Simulation summary

Within HSE06 hybrid DFT, a substitutional Cr impurity at the W site (CrW) (4-fold site) in monoclinic La₂W₃O₁₂ (lanthanum tungsten oxide) in C2/c (1 out of 6) is found to have a length of lattice vector a of 7.953 Å, a length of lattice vector b of 11.96 Å, a cell length c of 11.50 Å, a ⟨dNN⟩ (dopant site, 4-fold coordination) of 1.630 Å and a lattice volume change on a per-atom basis of -0.762 %.
Within DFT (PBEsol), a (110)-oriented surface of monoclinic intermetallic Ta₅Cu in C2/m (film thickness 12.8 Å) is found to have an E_vac − EF of 3.9 eV.
Sc5Si2Sb in Fmmm was studied in OFR2, where its density of electronic states g(E) within roughly 0.4 eV on either side of the Fermi level equals 1.149 states/eV per atom.
monoclinic Ba₂GePbS₈Sr₂ in Pm was studied in DFT-LDA (remark: doubtful: it includes the strain energy of another functional's geometry), where its mixing energy relative to BaSrGeS₄ and BaSrPbS₄ in the P21/m structure equals 8.671 meV per atom.